Computed values

## tetragonal Ga4InCuSe8 [P-42m]
r²SCAN+rVV10 and r²SCAN results
elastic tensor component C11: 71.1 GPa
elastic tensor component C12: 47.2 GPa
elastic tensor component C13: 32.1 GPa
elastic tensor component C33: 64.7 GPa
elastic tensor component C44: 30.8 GPa
elastic tensor component C66: 46.8 GPa

## Ba2MgBiSb [Cmc21]
r²SCAN+SOC results
remark: The undoped crystal's own electrons and holes change the coefficient by 10 μV/K or more up to 10¹⁸ per cm³ at 900 K, and the second set's often at heavier doping and lower temperature too. Those values hang on the gap, and on giving electrons and holes the same relaxation time. r2SCAN usually makes a gap too narrow. HSE06 gives these bands a gap of 0.82 eV
intrinsic a-axis conductivity normalised by the relaxation time τ at 600 K: 0.0060 ×10¹⁸ per Ω m s
intrinsic a-axis conductivity normalised by the relaxation time τ at 900 K: 0.11 ×10¹⁸ per Ω m s
conductivity-to-relaxation-time ratio (undoped, b direction, 600 K): 0.0022 ×10¹⁸ per Ω m s
conductivity-to-relaxation-time ratio (undoped, b direction, 900 K): 0.037 ×10¹⁸ per Ω m s
relaxation-time-normalized electrical conductivity of the undoped crystal parallel to the c axis at 600 K: 0.0020 ×10¹⁸ per Ω m s
relaxation-time-normalized electrical conductivity of the undoped crystal parallel to the c axis at 900 K: 0.041 ×10¹⁸ per Ω m s

## orthorhombic Cu3AsSe2S2 [Fmm2]
r²SCAN+SOC results
remark: The undoped crystal's own electrons and holes change the coefficient by 10 μV/K or more up to 10²¹ per cm³ at 300 K, up to 10²¹ at 600 K and up to 10²¹ at 900 K, and the second set's often at heavier doping and lower temperature too. Those values hang on the overlap, and on giving electrons and holes the same relaxation time. r2SCAN can close a real gap
S (undoped, 300 K): 29 μV K⁻¹
S (undoped, 600 K): 44 μV K⁻¹
S (undoped, 900 K): 50 μV K⁻¹

## Cu2MgSiSe3S [Cm]
r²SCAN results
electron Fröhlich parameter α_e: 0.294
stabilisation energy of the electron polaron: 11 meV
polaron mass for electrons: 0.20 m₀
hole polaron coupling constant (Froehlich alpha): 0.615
stabilisation energy of the hole polaron: 24 meV
m_pol (holes): 0.98 m₀